{"formula": "indium monophosphide (InP)", "case": "S_P, [defect] = 1×10²⁰ cm⁻³, q = +1, ignoring scattering from mobile carriers", "xc": "HSE06 (partly with r2SCAN force constants) + T-matrix and Boltzmann transport", "remark": "the same calculation in r2SCAN missed its lab check on dopants that give free carriers; the defect's scattering is probably a little low", "lattice thermal conductivity (T = 300 K, boundary mean free path Λ_b = 20 nm) [W/m·K]": 4.72, "lattice thermal conductivity (T = 300 K, boundary mean free path Λ_b = 100 nm) [W/m·K]": 12.4, "lattice thermal conductivity (T = 300 K, boundary mean free path Λ_b = 1000 nm) [W/m·K]": 29.5}
{"formula": "cubic carbon (C)", "sg": "Fd-3m, no. 227", "case": "Cu_i, [defect] = 1×10²⁰ cm⁻³, q = +1, ignoring scattering from mobile carriers", "xc": "r2SCAN + T-matrix and Boltzmann transport", "remark": "this method missed its lab check on dopants that give free carriers; may not be converged in the phonon mesh; rough, as a distortion around the defect is nearly unstable", "κ_lat at 300 K with defect-induced IFC changes alone (defect mass set to zero) [W/m·K]": 248}
{"formula": "alpha-gallium sesquioxide", "case": "B_Ga, charge state 0, optimized geometry with off-center B, directional average", "xc": "r2SCAN + T-matrix and Boltzmann transport", "remark": "this method missed its lab check; the change in the bonds probably reaches beyond the atoms calculated", "lattice thermal conductivity κ_L (300 K, 1e17 defects/cm³) [W/m·K]": 16.3, "lattice component of the thermal conductivity at 300 K with 1 × 10¹⁸ defects per cm³ [W/m·K]": 16.3, "phononic thermal conductivity at 300 K with 1 × 10¹⁹ defects per cubic centimetre [W/m·K]": 16.0, "lattice heat conductivity for 1 × 10²⁰ defects per cubic centimetre at 300 K [W/m·K]": 13.8, "lattice part of the thermal conductivity at 300 K with 1 × 10²¹ defects per cm³ [W/m·K]": 8.17}
{"formula": "gallium monophosphide (GaP)", "case": "C_Ga, charge state -1, off-center C, free-carrier scattering neglected, defect concentration 1×10²⁰ cm⁻³", "xc": "HSE06 (partly with r2SCAN force constants) + T-matrix and Boltzmann transport", "remark": "the same calculation in r2SCAN missed its lab check on dopants that give free carriers; from a small supercell, whose images affect the defect strongly", "κ_lat at 300 K with the defects modeled as pure mass disorder [W/m·K]": 75.9}
{"formula": "4H-carborundum", "sg": "P63mc, no. 186", "case": "B_Si, 4H structure, h site of the Si sublattice, defect charge -1, 1 × 10^20 defects per cm³, scattering by free carriers omitted", "xc": "HSE06 (partly with r2SCAN force constants) + T-matrix and Boltzmann transport", "remark": "the same calculation in r2SCAN missed its lab check on dopants that give free carriers; the defect's scattering is probably a little low", "κ_lat perpendicular to c at 300 K [W/m·K]": 417, "κ_L ∥ c at 300 K [W/m·K]": 348}
{"formula": "magnesium monoxide (MgO)", "case": "Ag_Mg, [defect] = 1×10²⁰ cm⁻³, q = -1, ignoring scattering from mobile carriers", "xc": "HSE06 (partly with r2SCAN force constants) + T-matrix and Boltzmann transport", "remark": "the same calculation in r2SCAN missed its lab check on dopants that give free carriers; the defect's scattering is probably a little low", "κ_L (300 K, defect IFC perturbation only) [W/m·K]": 43.7}
{"formula": "rhombohedral IGZO (ZnInGaO4)", "sg": "R3m, no. 160", "case": "W_Ga, modeled as ordered, net charge +3 per defect, ignoring phonon scattering by free carriers, mean over all directions", "xc": "r2SCAN + T-matrix and Boltzmann transport", "remark": "this method missed its lab check on dopants that give free carriers; the defect's scattering is probably a little low; the real, disordered material conducts heat much less well", "lattice thermal conductivity κ_L (300 K, 1e17 defects/cm³) [W/m·K]": 24.8, "lattice component of the thermal conductivity at 300 K with 1 × 10¹⁸ defects per cm³ [W/m·K]": 24.6, "phononic thermal conductivity at 300 K with 1 × 10¹⁹ defects per cubic centimetre [W/m·K]": 23.5, "lattice heat conductivity for 1 × 10²⁰ defects per cubic centimetre at 300 K [W/m·K]": 17.7, "lattice part of the thermal conductivity at 300 K with 1 × 10²¹ defects per cm³ [W/m·K]": 9.00}
{"formula": "BN", "sg": "F-43m", "case": "Cu on B's site, charge -2, no free-carrier scattering, 1e20 defects/cm³", "xc": "HSE06 (partly with r2SCAN force constants) + T-matrix and Boltzmann transport", "remark": "the same calculation in r2SCAN missed its lab check on dopants that give free carriers; the defect's scattering is probably a little low; from a small supercell, whose images affect the defect strongly", "κ_L (300 K, defect IFC perturbation only) [W/m·K]": 494}
{"formula": "zinc-blende GeSi", "sg": "F-43m, no. 216", "case": "Hf_Ge, ordered structure, neutral charge state, off-center Hf", "xc": "r2SCAN + T-matrix and Boltzmann transport", "remark": "this method missed its lab check; rough, as it's largely extrapolated to long waves; the real, disordered material conducts heat much less well", "lattice part of the thermal conductivity at 300 K with 1 × 10²¹ defects per cm³ [W/m·K]": 9.27}
{"formula": "wurtzite AlN", "sg": "P63mc", "case": "Fe on Al's site, charge -1, 4 unpaired electrons, no free-carrier scattering, averaged over directions", "xc": "HSE06 (partly with r2SCAN force constants) + T-matrix and Boltzmann transport", "remark": "the same calculation in r2SCAN missed its lab check on dopants that give free carriers; the defect's scattering is probably a little low; leaves out scattering by the defect's spin or reorientation", "lattice thermal conductivity κ_L (300 K, 1e17 defects/cm³) [W/m·K]": 339, "lattice component of the thermal conductivity at 300 K with 1 × 10¹⁸ defects per cm³ [W/m·K]": 330, "phononic thermal conductivity at 300 K with 1 × 10¹⁹ defects per cubic centimetre [W/m·K]": 276, "lattice heat conductivity for 1 × 10²⁰ defects per cubic centimetre at 300 K [W/m·K]": 141, "lattice part of the thermal conductivity at 300 K with 1 × 10²¹ defects per cm³ [W/m·K]": 46.5}
{"formula": "gallium monoarsenide (GaAs)", "case": "Be_Ga, [defect] = 1×10²⁰ cm⁻³, q = -1, ignoring scattering from mobile carriers", "xc": "r2SCAN + T-matrix and Boltzmann transport", "remark": "this method missed its lab check on dopants that give free carriers", "κ_lat at 300 K with the defects modeled as pure mass disorder [W/m·K]": 35.0}
{"formula": "zinc monoxide (ZnO)", "case": "As_O, neutral defect, S = 1/2, concentration 1 × 10²⁰ cm⁻³, directionally averaged", "xc": "PBEsol (partly with r2SCAN force constants) + T-matrix and Boltzmann transport", "remark": "the same calculation in r2SCAN missed its lab check; leaves out scattering by the defect's spin or reorientation; sensitive to a small gap between the defect's levels", "lattice thermal conductivity (T = 300 K, boundary mean free path Λ_b = 20 nm) [W/m·K]": 7.87, "lattice thermal conductivity (T = 300 K, boundary mean free path Λ_b = 100 nm) [W/m·K]": 12.7, "lattice thermal conductivity (T = 300 K, boundary mean free path Λ_b = 1000 nm) [W/m·K]": 17.5}
{"formula": "diamond-cubic Ge", "sg": "Fd-3m", "case": "As on Ge's site, charge +1, no free-carrier scattering, 1e20 defects/cm³", "xc": "PBEsol (partly with r2SCAN force constants) + T-matrix and Boltzmann transport", "remark": "the same calculation in r2SCAN missed its lab check on dopants that give free carriers; the host's gap nearly or wholly closes in this functional", "lattice thermal conductivity (T = 300 K, boundary mean free path Λ_b = 20 nm) [W/m·K]": 7.01, "lattice thermal conductivity (T = 300 K, boundary mean free path Λ_b = 100 nm) [W/m·K]": 15.2, "lattice thermal conductivity (T = 300 K, boundary mean free path Λ_b = 1000 nm) [W/m·K]": 28.6}
{"formula": "gallium mononitride (GaN)", "case": "Er_Ga, defect charge q = 0, orientation-averaged", "xc": "PBEsol (partly with r2SCAN force constants) + T-matrix and Boltzmann transport", "remark": "the same calculation in r2SCAN missed its lab check; from a small supercell, whose images affect the defect strongly", "lattice thermal conductivity κ_L (300 K, 1e17 defects/cm³) [W/m·K]": 223, "lattice component of the thermal conductivity at 300 K with 1 × 10¹⁸ defects per cm³ [W/m·K]": 216, "phononic thermal conductivity at 300 K with 1 × 10¹⁹ defects per cubic centimetre [W/m·K]": 178, "lattice heat conductivity for 1 × 10²⁰ defects per cubic centimetre at 300 K [W/m·K]": 94.7, "lattice part of the thermal conductivity at 300 K with 1 × 10²¹ defects per cm³ [W/m·K]": 30.5}
{"formula": "aluminium arsenide (AlAs)", "case": "Mg_i, [defect] = 1×10²⁰ cm⁻³, q = +2, ignoring scattering from mobile carriers", "xc": "r2SCAN + T-matrix and Boltzmann transport", "remark": "this method missed its lab check on dopants that give free carriers; the defect's scattering is probably a little low", "lattice thermal conductivity (T = 300 K, boundary mean free path Λ_b = 20 nm) [W/m·K]": 6.77, "lattice thermal conductivity (T = 300 K, boundary mean free path Λ_b = 100 nm) [W/m·K]": 15.4, "lattice thermal conductivity (T = 300 K, boundary mean free path Λ_b = 1000 nm) [W/m·K]": 33.4}
{"formula": "cubic boron monoarsenide", "sg": "F-43m, no. 216", "case": "Y_B, neutral, off-site Y, vacancy–interstitial-like, defect concentration 1×10²⁰ cm⁻³", "xc": "r2SCAN + T-matrix and Boltzmann transport", "remark": "this method missed its lab check", "lattice thermal conductivity (T = 300 K, boundary mean free path Λ_b = 20 nm) [W/m·K]": 15.1, "lattice thermal conductivity (T = 300 K, boundary mean free path Λ_b = 100 nm) [W/m·K]": 31.0, "lattice thermal conductivity (T = 300 K, boundary mean free path Λ_b = 1000 nm) [W/m·K]": 48.2}